DFT results

Task: estimate the HSE06 result for strontium palladium bismuth antimonide (Sr4Pd8Bi3Sb) in Fmm2 (-3% isotropic strain within the (010) plane).
Answer: volume per atom 23.8 A^3/atom

Task: estimate the mBEEF result for PuRhIn intermetallic in P-62m (remark: not the ground state).
Answer: magnetic moment 1.80 μB/atom

Q: What does PBEsol+U give for barium nickel oxide (BaNiO2) in P3121 (uud state)?
A: The theoretical energy gap is 1.56 eV.

Q: What does PBEsol give for PuZn2 in Fd-3m?
A: The C44 is 27.50 GPa, the maximum spin magnetic moment on a single atom is 4.985 μ_B, the isotropic Poisson ratio (VRH) is 0.304, the speed of sound (longitudinal, polycrystalline) is 3.313 km s⁻¹, the polycrystalline shear wave velocity is 1.758 km s⁻¹ and the elastic-constant Debye temperature TD is 224.1 K.

Task: estimate the PET-MAD-S 1.6 (machine-learned potential) result for calcium titanium hydride (CaTiH6) in R-3m (remark: doubtful: the cell is unstable against strain in DFT).
Answer: Voigt–Reuss–Hill shear modulus 21.48 GPa, E_Hill 53.84 GPa, C11 58.35 GPa, C12 18.60 GPa, C13 11.78 GPa and C33 147.4 GPa

Task: estimate the SevenNet-l3i5 (machine-learned potential) result for Zn4NiAuGa2 intermetallic in P4/mmm.
Answer: formation energy -0.09 eV/atom

Q: What does revTPSS give for C40 titanium disilicide in P6222 (ε_[1-100] = +0.5%, uniaxial)?
A: The mean density of states in a window of roughly ±0.2 eV centred on EF is 0.394 states/eV per atom.

Q: What does rVV10 give for C18H16Cl2N4O2Te2 in P-1?
A: The volume per atom is 11.7 A^3/atom.

Task: estimate the HSE06 result for W2Ta3Ni intermetallic in P4/mmm ([001]–[100] shear strain: +2.25%).
Answer: mean density of states in a window of roughly ±0.2 eV centred on EF 0.693 states/eV per atom, strain energy Es 1.836 meV atom⁻¹ and shearing stress (τ) 1.589 GPa

Q: What does PBEsol give for Mo2Co intermetallic in I4/mcm (ε_[110] = -2.25%, uniaxial)?
A: The mean density of states in a window of roughly ±0.2 eV centred on EF is 1.074 states/eV per atom, the strain energy Es is 6.158 meV atom⁻¹ and the σ (uniaxial, tension positive) is -6.573 GPa.

Q: What does r2SCAN give for PbTe (lead telluride) in Cmcm?
A: The ρ is 7.840 g/cc, the mean NN distance is 3.288 angstrom, the a-axis length is 4.548 angstrom, the b lattice parameter is 7.876 angstrom, the lattice parameter c is 7.919 angstrom and the closest interatomic contact involving lead is 3.288 angstrom.
Measurements on PbTe (Fm-3m) find a density of 8.16 g/cm³ (300 K).

Task: estimate the PET-OMat-S (machine-learned potential) result for Mg2ScPd3 in P4/mmm.
Answer: min. optical phonon freq. at Γ (imag. as negative) 84.72 cm-1

Task: estimate the r²SCANh result for magnesium mercury selenide (MgHgSe2) in I-42d.
Answer: theoretical energy gap 1.74 eV

Task: estimate the r2SCAN result for Ba4ISbTe2 in I4/mmm.
Answer: theoretical energy gap 0.93 eV

Task: estimate the AM05 result for Au2O (gold(I) oxide) in Imma (remark: doubtful: it relaxed to a cell whose proportions differ from the given one's by over 8%).
Answer: volume per atom 16.4 A^3/atom

Task: estimate the HSE06 result for Y3FeMg5 intermetallic in P-62m (remark: not the ground state).
Answer: mean density of states in a window of roughly ±0.2 eV centred on EF 0.694 states/eV per atom, spin polarization near the Fermi level -16.69 % and maximum spin magnetic moment on a single atom 3.225 μ_B

Task: estimate the r2SCAN result for Cd3Mg3TeS3Se2 in Cm.
Answer: effective mass of electrons 0.20 mₑ

Q: What does PET-OMAD-S (machine-learned potential) give for Cu7Ag intermetallic in Fm-3m?
A: The volume per atom is 12.1 A^3/atom.

Q: What does MS-B86bl give for DyPtPb intermetallic in F-43m (remark: not the ground state)?
A: The theoretical energy gap is 0.00 eV.

Q: What does MACE-MPA-0 (machine-learned potential) give for CuHfNiSn4Zr in Pmm2?
A: The bulk modulus B0 is 104 GPa.

Q: What does TASK give for aluminum tungsten oxide (Al2W2O7) in C2/m (in the unit cell of Al2Hf2O7)?
A: The theoretical energy gap is 0.00 eV.

Task: estimate the PBEsol result for magnesium molybdenum indium oxide (Mg2MoInO6) in R3.
Answer: magnetic moment 0.10 μB/atom

Task: estimate the PBEsol result for CeReIn5 intermetallic in P4/mmm.
Answer: formation energy -0.07 eV/atom

Task: estimate the r²SCAN+D3(BJ) result for AgGaP2S5Se in P1.
Answer: volume per atom 20.8 A^3/atom

Q: What does rSCAN give for RbLa2TlSe4 in P-6m2?
A: The effective mass of electrons is 0.98 mₑ.

Task: estimate the r²SCAN+D4 result for AsF5Fr2O in I4mm.
Answer: min. optical phonon freq. at Γ (imag. as negative) 47.88 cm-1, mean electronic dielectric constant ε∞ 2.189, static refractive index n(0) averaged over directions 1.480 and double refraction (ne − no) 0.002

Task: estimate the r2SCAN result for TiMoVO6 in P-31c.
Answer: ρ 5.204 g/cc, mean NN distance 1.966 angstrom, a-axis length 4.931 angstrom, lattice parameter c 8.811 angstrom and mean V-site bond distance (CN = 6) 1.963 angstrom

Task: estimate the LDA result for tin platinum telluride (SnPt3Te8) in P-3m1 (+2% (0001) biaxial strain, out-of-plane dimension fixed).
Answer: mean density of states in a window of roughly ±0.4 eV centred on EF 0.416 states/eV per atom

Q: What does SOGGA give for Ca2MgZnN in P4/mmm?
A: The mean density of states in a window of roughly ±0.2 eV centred on EF is 0.572 states/eV per atom, the Voigt–Reuss–Hill shear modulus is 39.03 GPa, the E_Hill is 95.43 GPa, the C11 is 108.4 GPa, the C12 is 23.60 GPa and the C13 is 34.12 GPa.

Task: estimate the PET-OMAD-S (machine-learned potential) result for potassium hafnium sulfide (KHfS2) in R-3m.
Answer: C44 42.48 GPa, isotropic Poisson ratio (VRH) 0.256, speed of sound (longitudinal, polycrystalline) 4.525 km s⁻¹, polycrystalline shear wave velocity 2.592 km s⁻¹ and elastic-constant Debye temperature TD 309.8 K

Q: What does r2SCAN give for silver copper gallium telluride (AgCu2GaTe4) in I-42m (remark: doubtful: it includes the strain energy of another functional's geometry)?
A: The formation energy is -0.20 eV/atom.

Q: What does r2SCAN give for titanium tin oxide (Ti3SnO8) in P2 (ε_[100] = +0.75%, uniaxial)?
A: The longest Ti bond length in the first coordination shell is 2.154 angstrom and the mean lateral strain ε_lat is -0.277 %.